Computed values

orthorhombic ordered Cd0.75Zn0.25Te0.5Se0.5 (Amm2), -2.4% uniaxial strain along [001] | vdW-DF-cx | hole effective mass mh* harmonically averaged over directions: 0.178 m₀ | energy relative to the unstrained structure: 1.052 meV/atom | stress along the uniaxial loading direction (positive for tension): -0.470 GPa